Simulation summary

DFT (PBEsol) gives MoNiSi (F-43m) a frequency of the lowest Γ-point optical mode (negative values denote imaginary frequencies) of 245.4 cm⁻¹.
DFT (r2SCAN) gives rhombohedral CsGeBr3 (R3m) a compression modulus of 11 GPa.